When the etch step (*Ge)2(*SiH)Ge• + SF4(g) → (*Ge)2(*SiH)GeF + SF3(g) (the dangling bond taking F from SF4) on Si0.5Ge0.5(100)-(2×1), with one H on each dimer atom (1.22 nm² cell) is calculated with HSE06-D3(BJ)//r2SCAN+rVV10 (remark: this method missed its lab check on barriers; one random arrangement of the alloy; semilocal DFT tends to lower or remove radicals' barriers), the E(TS) − E(adsorbed reactants) is 0.60 eV, the ETS (relative to separated reactants) is 0.23 eV and the effective activation energy Ea,eff (largest rise from any state to any subsequent state, desorption included) is 0.60 eV. We ran rev-vdW-DF2//r2SCAN+rVV10 on the ligand transfer F* + AlCl(CH3)2 → Cl* + AlF(CH3)2, which hands Cl to a top Cd atom (originally bonded to 7 F) on CdF2(111) surface (1.50 nm² slab cell) (remark: r2SCAN+rVV10 missed its lab check on barriers; no saddle was found) and found that its forward activation barrier starting from the adsorbed reactant is 0.73 eV. We ran HSE06-D3(BJ)//r2SCAN+rVV10 on the etch step *Hf + *OH + HCl(g) → *Hf-Cl + H2O(g) (HCl turning OH into H2O) on OH-covered amorphous HfO2 (6.7 nm⁻²) (1.19 nm² slab cell) (remark: not checked against measurements; a barrierless path may exist; a higher saddle may lie on the way; a lower path may exist; one patch of a glass that a learned potential made; the saddle covers only a later part of the step) and found that its reaction barrier with respect to the path's starting point is 0.02 eV and its ETS relative to the separated reactants is -0.58 eV. When the reaction O-SnMe(NMe2)2* + O3 → O-Sn(NMe2)2(OOOMe)* (oxidant's insertion; following O-H* + SnMe(NMe2)3 → O-SnMe(NMe2)2* + HNMe2; the grafted Sn is bonded to one O of the surface) on α-cristobalite SiO2(101) with 4.9 single silanols per nm² (1.63 nm² cell) is calculated with rev-vdW-DF2//r2SCAN+rVV10 (remark: not checked against measurements; a spin crossing wasn't calculated; a structure isn't fully relaxed; its electronic state is in doubt; one determinant describes ozone poorly; the surface has already gained unpaired spins), the surface reaction barrier from the adsorbed reactant, E_act is 0.94 eV. We ran RPBE//r2SCAN+rVV10 on the ligand transfer F* + AlCl(CH3)2 → CH3* + AlFCl(CH3), which hands CH3 to the added Zr atom (originally bonded to 6 F) on β-ZrF4(100) with one ZrF4 adunit (1.54 nm² slab cell) (remark: r2SCAN+rVV10 missed its lab check on barriers; a higher saddle may lie on the way; a lower path may exist; a surface atom is also pulled from its site) and found that its forward activation barrier starting from the adsorbed reactant is 1.02 eV, its ETS relative to the separated reactants is 0.62 eV and its transition-state energy relative to the adsorbed products is 1.05 eV. When the reaction O-H* + SnH4 → O-SnH3* + H2 (first ligand exchange) on hydroxylated rutile SnO2(110), with 4.7 terminal OH and 4.7 bridging OH per nm² (1.29 nm² cell) is calculated with RPBE//r2SCAN+rVV10 (remark: r2SCAN+rVV10 missed its lab check on barriers; sensitive to the slab's thickness), the surface reaction barrier from the adsorbed reactant, E_act is 1.11 eV, the TS energy vs. separated reactants is 1.30 eV, the energy barrier of the reverse surface reaction, from adsorbed products is 1.07 eV and the Ea,overall incl. desorption (largest energy increase from any state to a later one) is 1.30 eV. When the etch step Br2(g) → Br (on 1 Al) + Br (on 1 O), with the surface's O-Al formed (Br2 breaking its Br-Br bond) on pristine (0001) facet of α-Al2O3 (A_cell = 1.37 nm²) is calculated with r2SCAN+rVV10 (remark: not checked against measurements), the E(TS) − E(adsorbed reactants) is 0.42 eV, the ETS (relative to separated reactants) is -0.36 eV and the reverse barrier (from the adsorbed state) is 0.41 eV. We ran r2SCAN+rVV10 on the ligand transfer F* + SiBr(CH3)3 → Br* + SiF(CH3)3, which hands Br to a top Ga atom (originally bonded to 3 F and 2 O) on surface-fluorinated β-Ga2O3(010), 11.6 F nm⁻² (1.37 nm² slab cell) (remark: this method missed its lab check on barriers; the surface is metastable, as it has a lower form) and found that its forward activation barrier starting from the adsorbed reactant is 0.52 eV, its ETS relative to the separated reactants is -0.56 eV and its transition-state energy relative to the adsorbed products is 0.91 eV. When the reaction GeH3SiH3(g) → GeH2SiH3* + H* (dissociative adsorption) at neighbouring atoms of two dimers in one row (bare Ge and bare Ge) on clean Ge(001)-2×1 (2.56 nm² cell) is calculated with r2SCAN+rVV10 (remark: this method missed its lab check on barriers), the surface reaction barrier from the adsorbed reactant, E_act is 0.52 eV, the TS energy vs. separated reactants is -0.09 eV, the reverse barrier is 1.54 eV and the max(Ej − Ei) over all states i and later states j of the reaction path is 0.52 eV. When the reaction Ga(C2H5)3(g) → Ga(C2H5)2* + C2H5* (dissociative adsorption; Ga(C2H5)2 goes to the N atom and C2H5 to the Al atom) at two bonded surface atoms (bare Al and bare N) on clean AlN(11-20) (1.07 nm² cell) is calculated with HSE06-D3(BJ)//r2SCAN+rVV10 (remark: r2SCAN+rVV10 missed its lab check on barriers; a lower path may exist), the E(TS) − E(adsorbed reactants) is 0.48 eV, the energy of the transition state with respect to the infinitely separated reactants is -2.53 eV and the reverse barrier is 0.05 eV. When the reaction C2H4(g) → C2H4* (addition to dangling bonds; one C atom bonds to each site) at two top atoms that face each other across a trough (bare C and bare C) on otherwise hydrogen-terminated diamond(110) (in-plane supercell area 1.07 nm²) is calculated with HSE06-D3(BJ)//r2SCAN+rVV10 (remark: r2SCAN+rVV10 missed its lab check on barriers), the surface reaction barrier from the adsorbed reactant, E_act is 0.41 eV, the TS energy vs. separated reactants is 0.21 eV, the reverse barrier is 4.11 eV and the max(Ej − Ei) over all states i and later states j of the reaction path is 0.41 eV. We ran r2SCAN+rVV10 on the reaction NMe2* → MeN=CH2* + H* (ligand's decomposition on a metal; following HNMe2 → NMe2* + H) on bare W(110) (1.13 nm² cell) and found that its activation energy Ea is 0.50 eV and its reverse barrier is 1.49 eV. When the reaction OH* + H* → H2O(g) (recombinative desorption) at an adatom and the nearest rest atom (N-H and In-OH) on otherwise hydrogen-covered (0001) surface of InN in its (2 × 2) reconstruction with nitrogen adatoms (in-plane supercell area 1.30 nm²) is calculated with RPBE//r2SCAN+rVV10 (remark: r2SCAN+rVV10 missed its lab check on barriers; a structure isn't fully relaxed; no saddle was found), the activation energy Ea is 2.36 eV. When the ligand transfer O* + Hhfac → O-H* + hfac*, which hands hfac to a top Ca atom (originally bonded to 5 O) on clean CaO(100) (1.37 nm² slab cell) is calculated with r2SCAN+rVV10 (remark: not checked against measurements; no saddle was found), the reaction barrier with respect to the path's starting point is 0.00 eV. We ran r2SCAN+rVV10 on the reaction GeH3SiH3(g) → GeH2SiH3* + H* (dissociative adsorption) at neighbouring atoms of two dimers in one row (bare Si and bare Si) on clean Si(001)-2×1 (2.36 nm² cell) (remark: this method missed its lab check on barriers) and found that its E(TS) − E(adsorbed reactants) is 0.24 eV, its energy of the transition state with respect to the infinitely separated reactants is -0.50 eV, its reverse barrier is 1.87 eV and its overall barrier Eb (biggest climb from any state to a downstream state in the energy diagram) is 0.24 eV. We ran RPBE//r2SCAN+rVV10 on the reaction Zn(C2H5)2(g) → ZnC2H5* + C2H5* (dissociative adsorption) at two atoms of one trimer (bare As and bare As) on clean InAs(111)B-(2×2) surface (in-plane supercell area 1.92 nm²) (remark: r2SCAN+rVV10 missed its lab check on barriers) and found that its surface reaction barrier from the adsorbed reactant, E_act is 0.92 eV, its TS energy vs. separated reactants is 1.43 eV, its reverse barrier is 1.51 eV and its max(Ej − Ei) over all states i and later states j of the reaction path is 1.43 eV. We ran HSE06-D3(BJ)//r2SCAN+rVV10 with a CCSD(T) cluster correction on the etch step (*N)2(*NH)Si(OH) + H2O(g) → (*N)(*NH)Si(OH)2 + *NH (H2O breaking the Si-N back bond (to *N), with a neighbouring group of the surface as the proton's relay) on β-Si3N4(0001) with a mixed termination of 6.0 OH nm⁻² and 6.0 NH nm⁻² (A_cell = 1.50 nm²) (remark: r2SCAN+rVV10 missed its lab check on barriers; the saddle may be that of another motion; the surface is metastable, as it has a lower form) and found that its E(TS) − E(adsorbed reactants) is 2.10 eV, its ETS (relative to separated reactants) is 1.54 eV and its reverse barrier is 0.76 eV. When the reaction Al-O + NH3 → Al-NH2 + H-O of one molecule with one Al-O bond in amorphous phase of Al3O3N (at the bond with the lowest-energy activated complex found) is calculated with r2SCAN on r2SCAN+rVV10 geometries (remark: barely checked against measurements; a learned potential made the glass; probably about 0.2 eV too low, to judge by coupled cluster on molecules; the search is unsure in glasses with a metal; the attacked bond doesn't fully break; a higher saddle may lie on the way; includes the molecule's move from another atom, where it may react more easily), the barrier height from the molecule's lowest-energy configuration adjacent to the bond is 0.58 eV. When the etch step (*F)(*PF)GaF2 → the surface without it + GaF3(g) (GaF3 leaving; once the site has reacted with 3 F2) on clean GaP(110) (1.25 nm² slab cell) is calculated with r2SCAN+rVV10 (remark: not checked against measurements; it's only for a move to another site; the saddle may be that of another motion), the energy barrier is 0.60 eV, the transition-state energy relative to the adsorbed products is 0.63 eV and the Ea,overall (largest rise from any state to a later one, incl. desorption) is 1.98 eV. When the reaction In-O + H2S → In-SH + H-O of one molecule with one In-O bond in amorphous phase of InGaZnO4 (at one representative 2.12 Å In–O bond, attacked In coordinated by 5 O, leaving O by 4 In at 90°, 99° and 117° to that bond) is calculated with PBE0-D3(BJ) on r2SCAN+rVV10 geometries (remark: barely checked against measurements; a learned potential made the glass; other bonds change too; probably about 0.2 eV too low, to judge by coupled cluster on molecules; the search is unsure in glasses with a metal; includes the molecule's move from another atom, where it may react more easily; the attacked bond doesn't fully break), the barrier height from the molecule's lowest-energy configuration adjacent to the bond is 0.58 eV. We ran HSE06-D3(BJ)//r2SCAN+rVV10 on the reaction NH3(g) → NH2* + H* (dissociative adsorption; NH2 goes to the Ga atom and H to the N atom) at two top atoms that face each other across a trough (bare Ga and bare N) on GaN(10-10) surface without adsorbates (in-plane supercell area 1.32 nm²) (remark: r2SCAN+rVV10 missed its lab check on barriers) and found that its surface reaction barrier from the adsorbed reactant, E_act is 0.21 eV, its TS energy vs. separated reactants is -1.43 eV and its reverse barrier is 0.27 eV. We ran RPBE//r2SCAN+rVV10 on the reaction AsH3(g) + Cl* → AsH2* + HCl(g) (exchange with a surface group; the molecule's H atom bonds to the surface group's Cl atom, and the rest of the molecule stays on the surface) at a surface Ga atom on otherwise clean 2×2 reconstruction of the GaAs(111)A face (neighbouring As atom carrying H, lateral cell area 1.66 nm²) (remark: not checked against measurements) and found that its surface reaction barrier from the adsorbed reactant, E_act is 1.24 eV, its TS energy vs. separated reactants is 1.19 eV, its energy barrier of the reverse surface reaction, from adsorbed products is 0.23 eV and its Ea,overall incl. desorption (largest energy increase from any state to a later one) is 1.24 eV. We ran rev-vdW-DF2//r2SCAN+rVV10 on the reaction AsH3(g) → AsH2* + H* (dissociative adsorption; AsH2 goes to the In atom and H to the As atom) at two bonded surface atoms (bare In and bare As) on GaAs(110) surface without adsorbates (in-plane supercell area 1.35 nm²) (remark: r2SCAN+rVV10 missed its lab check on barriers) and found that its surface reaction barrier from the adsorbed reactant, E_act is 1.23 eV, its TS energy vs. separated reactants is 0.74 eV and its reverse barrier is 1.30 eV. We ran RPBE//r2SCAN+rVV10 on the etch step *RuOCl + *Cl → RuOCl2(g) (the Ru is an adatom, and takes Cl from the terrace) on Ru(10-10) with 1.1 Cl per nm² on its terrace (0.92 nm² cell) (remark: not checked against measurements; its electronic state is in doubt; r2SCAN+rVV10's magnetism here may be an artefact) and found that its energy barrier is 0.43 eV and its transition-state energy relative to the adsorbed products is 0.01 eV.